When the Cd_Ga–Cd_Ga center in wurtzite gallium nitride (P63mc) (charge -1, spin 1/2, about Cs symmetry, nucleus: Ga with 4 N at 1.90 to 1.96 Å, 3.09 Å from the atom with the most spin) is calculated with PBEsol on HSE06 geometries (remark: the isotropic part lacks core polarization), the isotropic hyperfine parameter a(⁶⁹Ga) is -16.2 MHz and the dipolar hyperfine coupling T(⁶⁹Ga) (A∥ = A_iso + 2T) is -0.33 MHz. We ran DFT-HSE06 on the Zn_Ga–Mg_Ga center in monoclinic gallium oxide (charge -1, spin 1/2, on the Ga site with 4 O at a mean 1.84 Å and the Ga site with 6 O at a mean 2.00 Å, about C1 symmetry, nucleus: Ga with 4 O at 1.83 to 1.87 Å, 3.36 Å from the atom with the most spin) (remark: the isotropic part lacks core polarization) and found that its isotropic hyperfine parameter a(⁶⁹Ga) is -14.4 MHz and its dipolar hyperfine coupling T(⁶⁹Ga) (A∥ = A_iso + 2T) is 0.45 MHz.